First-principles data

Task: estimate the transition-state theory on HSE06-D3(BJ)//r2SCAN+rVV10 result for the reaction O-[C3H9Si]* + SiH(NMe2)3 → O-SiH(NMe2)2* + [C3H9Si]NMe2 (SiH(NMe2)3 = tris(dimethylamino)silane) at a full inhibitor layer of (dimethylamino)trimethylsilane (bound by SiMe3(NMe2) + H* → SiC3H9* + C2H7N; 0.7 per nm²) on methylated amorphous SiO2 (a model of SiOCH), with 2.8 Si-CH3 and 1.4 OH per nm² (1.45 nm² cell, gas at 10 Pa) (remark: not checked against measurements; from a constrained structure, not a true saddle; one patch of a glass that a learned potential made; the slab may have a lower form; with estimated vibrations).
Answer: log10 of the net rate per site in s⁻¹ at 150 °C, for this reaction in the absence of competing ones -18.9, log10 of the net rate per site in s⁻¹ at 250 °C, for this reaction in the absence of competing ones -15.9 and log10 of the net rate per site in s⁻¹ at 350 °C, for this reaction in the absence of competing ones -13.9